Calculated properties

Compound  Symmetry  Theory  Remark  Top optical phonon [cm⁻¹]
monoclinic Fe4PtPd3  #12  EAM (force field)  without LO-TO splitting  246
orthorhombic Mg2PtPd3  #65  PET-OMat-S (machine-learned potential)  without LO-TO splitting  283
trigonal MgCdSe2  #156  DFT-PBEsol  without LO-TO splitting  270
trigonal Ru3CuAl2  #156  DFT-PBEsol  without LO-TO splitting  363
Hf3Zr3PtSb2  P-62m  PET-OMat-S (machine-learned potential)  without LO-TO splitting  191
tetragonal Rh8Li3ZnGe4  #139  DFT-PBEsol  without LO-TO splitting  446
KInC2O6  R-3  MACE-MPA-0+D3(BJ) (machine-learned potential)  without LO-TO splitting  1363
hexagonal Mg2CuAl  #194  EAM (force field)  without LO-TO splitting  306
monoclinic C8H18N2O4  #12  HSE06+D3(BJ)  without LO-TO splitting  3170
tetragonal La2RhPt3Pb4  #115  PET-OMAD-S (machine-learned potential)  without LO-TO splitting  175
monoclinic Fe3CoPt2  #12  DFT-PBEsol  without LO-TO splitting  259
orthorhombic TaWAs2  #44  MACE-MPA-0 (machine-learned potential)  without LO-TO splitting  228
hexagonal HoFe3Zn2  #191  DFT (r2SCAN)  without LO-TO splitting  286
Mn5Ni7  Cmmm  DFT-PBEsol  doubtful; without LO-TO splitting  315
Ni5CuSb2  R-3m  PET-OMat-S (machine-learned potential)  without LO-TO splitting  218
PtAgF4  C2/m  DFT-PBEsol  without LO-TO splitting  545